DFT results

HSE06 gives V substituting for W in RbWCl6 (space group R-3m) (1 in 4) (remark: doubtful: the cells may be in different spin or electronic states, so their differences needn't come from the stated change) a density of states within about 0.4 eV of the Fermi level of 0.121 states/eV per atom.

PBEsol gives the (010) surface plane of monoclinic ordered In0.25Ga0.25Al0.5P0.5Sb0.5 (space group Cm) (6.2 Å thin film) a surface energy of 0.54 J/m².